Calculated properties

Within DFT (PBEsol), tetragonal Cs₂ZnSnTe₄(100) (I4̄2m) (13.5 Å film) is found to have a surface energy of 0.2 J m-2. Within r2SCAN meta-GGA, the neutral V_{N} defect (site 1 of 3) in trigonal WMo₅N₃ (P3m1) (36-atom cell, from the pure elements) is found to have a formation enthalpy of 1.6 eV. hexagonal IrRhZn₄Si₂(112̄0) (P6̄m2) (4.0 Å film) was studied in PBEsol+DMFT, where its largest persistent d-electron local moment in the paramagnet equals 0.040 μB, its largest instantaneous d-electron local moment equals 1.064 μB and its quasiparticle mass enhancement equals 1.014. Within DFT-LDA, the (001) surface of Hf2PtAu (P21/m) (12.6 Å film) (remark: doubtful: it includes the strain energy of another functional's geometry) is found to have a surface energy of 2.1 J m-2. Within AM05, the neutral Mo_{Nb} defect (site 2 of 2) in hexagonal Nb₃MoN₄ (P6̄m2) (32-atom cell, from the pure elements) (remark: doubtful: it includes the strain energy of another functional's geometry) is found to have a formation enthalpy of 1.9 eV. Within r2SCAN meta-GGA, trigonal VCo₂NiSi₅(112̄0) (P3m1) (5.6 Å film) is found to have a mean nearest-neighbor separation of 2.268 Å, a height difference between the highest and lowest nuclei in the film of 3.955 Å and a minimum nearest-neighbour distance of 2.242 Å. Within HSE06 hybrid DFT, the Mn_{Ti} defect in L12 TiRh₃ (1 in 8) is found to have an average DOS within approximately ±0.4 eV of the Fermi level of 0.602 states/eV per atom, a spin polarization near E_F of 3.91 %, a cell spin magnetic moment of 3.311 μB and a highest spin moment of any atom of 4.302 μB. The Sc_{Ti} defect in hexagonal Ti₂Nb₃Ge₃ (P6₃/mcm) (1 in 8) was studied in HISS (remark: doubtful: the cells may differ in a second way, such as a distortion that only some of them made, so their differences needn't come from the stated change), where its average DOS within approximately ±0.4 eV of the Fermi level equals 0.502 states/eV per atom. Within r2SCAN meta-GGA, monoclinic Cu₈Sn₃ (C2/m) is found to have a volume of 14 Å3/atom. Within r2SCAN meta-GGA, tetragonal BaPtGa(100) (P4/nmm) (6.9 Å film) is found to have a surface energy of 0.6 J m-2. The (11-20) surface of CaLaAsSe (R3m) (8.6 Å film) was studied in r2SCAN meta-GGA, where its ionization energy equals 4.0 eV. tetragonal Rb₂OsCl₄Br₂(101) (I4/mmm) (11.6 Å film) was studied in mTASK, where its highest spin moment of any atom equals 1.782 μB. rhombohedral MgTi₃O₆(112̄0) (R3̄) (7.7 Å film) was studied in SevenNet-l3i5 (machine-learned potential), where its surface energy equals 1.1 J m-2. tetragonal Ta₂Ga (I4/mmm) was studied in N12, where its volume equals 17 Å3/atom. The Sc_{Ca} defect in brownmillerite Ca₂Al₂O₅ (1 in 8) was studied in DSH, where its computed largest eigenvalue gap in the neighborhood of the Fermi level equals 4.425 eV, its computed E_LUMO − E_HOMO equals 2.454 eV, its cell spin magnetic moment equals 1 μB and its highest spin moment of any atom equals 0.450 μB. HfZrTi2S4Se4 (C2/m) was studied in HSE06+D3(BJ), where its computed band gap equals 0.3 eV. tetragonal Rb₃O₄F(100) (I4/mmm) (4.0 Å film) was studied in DFT (PBEsol), where its average DOS within approximately ±0.2 eV of the Fermi level equals 1.475 states/eV per atom. Within DFT (PBEsol), monoclinic BaAg₂SiS₂Te₂(100) (C2) (14.2 Å film) (remark: doubtful: the cells may differ in a second way, such as a distortion that only some of them made, so their differences needn't come from the stated change) is found to have a CBM depth below vacuum of 4.0 eV. tetragonal Fe₄Pd₅ (I4/mmm) was studied in HSE12, where its average DOS within approximately ±0.2 eV of the Fermi level equals 0.287 states/eV per atom, its spin polarization near E_F equals -25.80 % and its highest spin moment of any atom equals 3.568 μB. Within PBEsol+DMFT, the Cu_{Sb} defect (5-fold site) in stibnite (Sb₂S₃) (1 in 16) is found to have a largest persistent d-electron local moment in the paramagnet of 0.008 μB and a largest instantaneous d-electron local moment of 0.169 μB. Within r2SCAN meta-GGA, the (110) surface of Nb2Au3 (I4/mmm) (8.1 Å film) is found to have a surface energy of 1.7 J m-2. Within MACE-MPA-0 (machine-learned potential), trigonal NbW₂(101̄0) (P3̄m1) (7.8 Å film) is found to have a surface energy of 3.2 J m-2. Within DFT (PBEsol), hexagonal Co₂Pd(101̄0) (P6̄2m) (11.7 Å film) is found to have a surface energy of 2.3 J m-2. rhombohedral Sc₄Pd₂AgIn (R3̄m) was studied in r²SCAN+rVV10 (remark: doubtful: it includes the strain energy of another functional's geometry), where its E_f equals -0.6 eV atom⁻¹.